Calculated properties

a single Al adatom on Si(111), with one Cl on each top Si atom | r2SCAN+rVV10 (remark: may depend on the cell and k-mesh) | nearest-neighbour distance to Cl at the preferred adsorption site 2.61 angstrom | vertical distance above the outermost atom of the clean surface, at the minimum-energy site 1.43 angstrom | absolute Hirshfeld spin moment of the adatom at its most stable site 0.00 μB
isolated Mo atom on Cu(100) precovered with 1/4 monolayer of Cl | r2SCAN+rVV10 (remark: the added element's arrangement is assumed) | adatom–Cl bond length (shortest) at the lowest-barrier diffusion transition state 2.39 angstrom | adatom height at the transition state of the easiest hop, relative to the clean surface's outermost atom 0.42 angstrom | Bader charge at the saddle point of the lowest-barrier hop 1.17 e | absolute value of the Hirshfeld-projected spin moment on the adatom, easiest-hop TS 2.61 μB